With DFT-r2SCAN, we obtain for InAlP2, P-4m2 phase, with 3.12% of P replaced by Te (6.8 × 10^20 cm^-3) (chemically ordered alloy, periodic neutral impurities, r2SCAN lattice of the undoped host, spin-orbit coupling neglected) (remark: not checked against measurements) an energy of the conduction valley at 0.21 of the way from Γ to Z relative to the band edge in the undoped host of 0.133 eV, a shift on doping of the conduction valley located 0.21 of the way from Γ to Z relative to the conduction band minimum of 0.021 eV, a separation of the R conduction valley above the conduction band edge in the pristine host of 0.264 eV and a change upon doping in the energy offset of the R conduction valley from the CBM of 0.027 eV.